Simulation summary

## H-covered Si(001)-2×1 with unrebonded SB steps, reaction SiH3(g) + H* → SiH4(g) (abstraction by a radical) at a surface Si atom at a step's edge, 4.73 nm² cell
HSE06-D3(BJ)//r²SCAN+rVV10 with a CCSD(T) cluster correction results
remark: not checked against measurements
E(separated products) − E(separated reactants): -0.57 eV
reaction energy excluding product desorption (separated reactants to adsorbed products): -0.84 eV
energy needed to release the adsorbed product into the gas phase: 0.27 eV

## a-Al$_2$O$_3$ with a surface OH coverage of 7.2 per nm², reaction [C2F3O2]* + MoO2Cl2 → Cl* + [C2F3O2]MoO2Cl* at a full inhibitor layer of CF3COOH (bound by CF3COOH + OH* → C2O2F3* + H2O; 3.6 per nm²), less one molecule per cell,, 1.11 nm² of surface per supercell
HSE06-D3(BJ)//r²SCAN+rVV10 results
remark: not checked against measurements; in the adsorbed product the ligand only bridges to the surface; one patch of a glass that a learned potential made; the slab has a lower form
reaction energy from the separated reactants to the adsorbed products: 0.17 eV

## Mo(110) (clean surface), reaction MoOF4 → MoOF3* + F* at a full inhibitor layer of aniline (bound by aniline → C6H6N* + ½ H2; 2.6 per nm²), less one molecule per cell,, 1.54 nm² of surface per supercell
optB88-vdW//r²SCAN+rVV10 results
remark: not checked against measurements; its electronic state is in doubt
reaction energy from the separated reactants to the adsorbed products: -4.54 eV

## dissociation of adsorbed TiBr$_3$ into TiBr$_2$* and Br* on Al-terminated Al$_3$Ti(110)
optB88-vdW//rev-vdW-DF2 results
remark: this method puts whole depositions too far uphill; the program warned about an electronic state
ΔE$_{rxn}$ (species adsorbed separately): 0.20 eV

## W(110) (clean surface), reaction HfCp(NMe2)3 → C11H22HfN3* + H* (by C-H scission; HfCp(NMe2)3 = (cyclopentadienyl)tris(dimethylamido)hafnium) at a full inhibitor layer of butanethiol (bound by BuSH → C4H9* + S* + ½ H2; 2.7 per nm²), less one molecule per cell,, 1.48 nm² of surface per supercell
rev-vdW-DF2//r²SCAN+rVV10 results
remark: not checked against measurements
reaction energy from the separated reactants to the adsorbed products: -1.71 eV

## SiHN(CH$_3$)$_2$_ad → SiN(CH$_3$)$_2$_ad + H_ad on TiSi$_2$(021) (C49 phase, Si termination, axes b > c > a)
rev-vdW-DF2 results
remark: not checked against measurements
ΔE$_{rxn}$ (species adsorbed separately): -0.32 eV

## cleavage of hydrogen from surface-bound HCO, with CO and H both staying adsorbed, on θ-CuAl$_2$(001) terminated by aluminum
optB88-vdW//rev-vdW-DF2 results
remark: not checked against measurements
ΔE$_{rxn}$ (species adsorbed separately): 1.23 eV

## a-SiO$_2$ with a surface OH coverage of 4.1 per nm², reaction O-H* + Ru(EtCp)(NC4H4) → O-Ru(EtCp)* + pyrrole (Ru(EtCp)(NC4H4) = (ethylcyclopentadienyl)(pyrrolyl)ruthenium) at a full inhibitor layer of bis(dimethylamino)dimethylsilane (bound by SiMe2(NMe2)2 + H* → SiC4H12N* + C2H7N; 2.1 per nm²), less one molecule per cell,, 1.45 nm² of surface per supercell
HSE06-D3(BJ)//r²SCAN+rVV10 results
remark: not checked against measurements; one patch of a glass that a learned potential made; the reference layer relaxed to a lower form; the slab has a lower form
reaction energy from the separated reactants to the adsorbed products: 0.05 eV
E(separated products) − E(separated reactants): 1.07 eV

## decomposition of chemisorbed or physisorbed CH₃CCHN(CH₃)CH₃ to surface-bound CH₃CCN(CH₃)CH₃ and H on Al/Ni-terminated NiAl(110)
r²SCAN+rVV10//rev-vdW-DF2 results
remark: not checked against measurements
ΔE$_{rxn}$ (species adsorbed separately): -0.04 eV

## TiN(100) (clean surface), reaction ethanedithiol → C2H5S2* + H* (by S-H scission, with the H going to the surface's N; ethanedithiol = 1,2-ethanedithiol), 1.16 nm² of surface per supercell
optB88-vdW//r²SCAN+rVV10 results
remark: not checked against measurements
reaction energy from the separated reactants to the adsorbed products: -1.39 eV

## loss of one O atom from adsorbed RuO$_4$ to the Ru(10$\bar{1}$5) surface, leaving RuO$_3$* and O*
optB88-vdW//rev-vdW-DF2 results
remark: this method puts whole depositions too far uphill
ΔE$_{rxn}$ (species adsorbed separately): -0.92 eV

## dissociation of adsorbed CH$_2$CC into CHCC* and H* on Si-terminated TaSi$_2$(10$\bar{1}$2)
optB88-vdW//rev-vdW-DF2 results
remark: not checked against measurements; the surface itself rearranges
ΔE$_{rxn}$ (species adsorbed separately): -0.22 eV

## the reaction Al(CH3)* + H* → Al* + CH4* on Rh(211)
RPBE//rev-vdW-DF2 results
remark: this method puts whole depositions too far uphill
ΔE$_{rxn}$ (species adsorbed separately): 0.24 eV

## the reaction CH3CH2CHC* → CH3CHCHC* + H* on Al-terminated γ-TiAl(110)
rev-vdW-DF2 results
remark: not checked against measurements
ΔE$_{rxn}$ (species adsorbed separately): -0.13 eV

## reaction Nb(Cp)* → Nb(cyclo[CCHCHCHCH])* + H* on Si-terminated NbSi2(10-12)
optB88-vdW//rev-vdW-DF2 results
remark: this method puts whole depositions too far uphill
ΔE$_{rxn}$ (species adsorbed separately): 0.20 eV

## surface reaction Al(CH$_3$)$_2$Cl$_2$_ads → Al(CH$_3$)Cl$_2$_ads + CH$_3$_ads on Al$_3$Ta(110), Al termination
RPBE//rev-vdW-DF2 results
remark: this method puts whole depositions too far uphill
ΔE$_{rxn}$ (species adsorbed separately): -0.29 eV